| Formula | Space group | experiment | Functional | Result |
|---|---|---|---|---|
| YCo3Ge2 | P6/mmm | - | r²SCAN | D_calc 7.95 g cm⁻³; energy above the lowest-energy combination of other phases 105 meV/atom; cohesive energy of the solid 4.69 eV per atom; DOS at the Fermi level 0.38 per eV per atom |
| orthorhombic V3AsN | Cmcm, no. 63 | - | r²SCAN+rVV10 | D_calc 6.69 g cm⁻³; energy above the lowest-energy combination of other phases 56 meV/atom; cohesive energy of the solid 5.43 eV per atom; DOS at the Fermi level 0.61 per eV per atom |
| trigonal Sr2H3I | P-3m1, no. 164 | - | r²SCAN+rVV10 | D_calc 4.33 g cm⁻³; energy above the lowest-energy combination of other phases -3 meV/atom; cohesive energy of the solid 3.10 eV per atom |
| orthorhombic TlCuHgSe2 | Pnma, no. 62 | - | r²SCAN | D_calc 8.66 g cm⁻³; energy above the lowest-energy combination of other phases 35 meV/atom; cohesive energy of the solid 2.58 eV per atom |
| orthorhombic NiCr2Se2S2 | Imma, no. 74 | - | r²SCAN | D_calc 4.98 g cm⁻³; cohesive energy of the solid 4.02 eV per atom; DOS at the Fermi level 0.18 per eV per atom |
| cubic ordered Hg0.25Zn0.75Se | P-43m, no. 215 | - | r²SCAN | D_calc 6.09 g cm⁻³; energy above the lowest-energy combination of other phases 17 meV/atom; cohesive energy of the solid 2.56 eV per atom |
| trigonal CaZn2Sb2 | P-3m1, no. 164 | - | r²SCAN+rVV10 | D_calc 5.48 g cm⁻³; energy above the lowest-energy combination of other phases -40 meV/atom; cohesive energy of the solid 2.79 eV per atom |
| hexagonal HfTe | P-6m2, no. 187 | - | r²SCAN+rVV10 | D_calc 10.97 g cm⁻³; energy above the lowest-energy combination of other phases 9 meV/atom; cohesive energy of the solid 5.41 eV per atom; DOS at the Fermi level 0.09 per eV per atom |
| trigonal InAlHfS5 | P-3m1, no. 164 | - | r²SCAN+rVV10 | D_calc 4.48 g cm⁻³; cohesive energy of the solid 4.84 eV per atom |
| Li2V8Au3H7 | I-4m2 | - | GGA-PBEsol | D_calc 8.59 g cm⁻³; DOS at the Fermi level 0.38 per eV per atom |
| rhombohedral KNa2Cu3Bi2 | R-3m, no. 166 | - | r²SCAN | D_calc 5.71 g cm⁻³; energy above the lowest-energy combination of other phases 110 meV/atom; cohesive energy of the solid 2.59 eV per atom |
| trigonal Ag2ScO2 | P-3m1, no. 164 | - | r²SCAN | D_calc 6.63 g cm⁻³; energy above the lowest-energy combination of other phases 72 meV/atom; cohesive energy of the solid 5.02 eV per atom; DOS at the Fermi level 0.10 per eV per atom |
| hexagonal LiN2 | P6_3/mmc, no. 194 | - | r²SCAN | D_calc 2.00 g cm⁻³; DOS at the Fermi level 0.371 per eV per atom |
| trigonal Pb2Bi2Se5 | P-3m1, no. 164 | - | r²SCAN+rVV10 | D_calc 7.82 g cm⁻³; energy above the lowest-energy combination of other phases 3 meV/atom; cohesive energy of the solid 3.29 eV per atom |
| monoclinic Ag2IF·H2O | P2_1, no. 4 | - | r²SCAN+rVV10 | D_calc 5.76 g cm⁻³; energy above the lowest-energy combination of other phases -9 meV/atom; cohesive energy of the solid 3.21 eV per atom |
| BaTm2Se4 | Pnma | - | r²SCAN+rVV10 | D_calc 6.77 g cm⁻³; energy above the lowest-energy combination of other phases -69 meV/atom |
| orthorhombic Ga(NH2)F2 | Cmc2_1, no. 36 | - | r²SCAN+rVV10 | D_calc 3.48 g cm⁻³; energy above the lowest-energy combination of other phases 26 meV/atom; cohesive energy of the solid 3.98 eV per atom |
| tetragonal ZrCl | P4/nmm, no. 129 | - | r²SCAN+rVV10 | D_calc 4.42 g cm⁻³; cohesive energy of the solid 4.60 eV per atom; DOS at the Fermi level 0.383 per eV per atom |
| monoclinic Pb3SnS4 | Pm, no. 6 | - | r²SCAN+rVV10 | D_calc 7.01 g cm⁻³; cohesive energy of the solid 3.76 eV per atom |
| monoclinic MoO3·2H2O | P2_1, no. 4 | MoO3(H2O)2 (sidwillite, P21/c): density = 3.124 g/cm³ | r²SCAN+rVV10 | D_calc 3.20 g cm⁻³; energy above the lowest-energy combination of other phases 10 meV/atom; cohesive energy of the solid 4.43 eV per atom |
| LiH4Cl5 | I-4 | - | r²SCAN | D_calc 1.61 g cm⁻³; energy above the lowest-energy combination of other phases 43 meV/atom; cohesive energy of the solid 2.58 eV per atom |
| hexagonal NbMoB4 | P6/mmm, no. 191 | - | vdW-DF3-opt2 | D_calc 7.16 g cm⁻³; energy above the lowest-energy combination of other phases 81 meV/atom; DOS at the Fermi level 0.41 per eV per atom |
| MgRuGe | P4/nmm | - | r²SCAN | D_calc 6.36 g cm⁻³; cohesive energy of the solid 4.33 eV per atom; DOS at the Fermi level 0.307 per eV per atom |
| rhombohedral KTa(BO3)2 | R-3, no. 148 | - | r²SCAN | D_calc 4.47 g cm⁻³; energy above the lowest-energy combination of other phases 13 meV/atom; cohesive energy of the solid 6.59 eV per atom |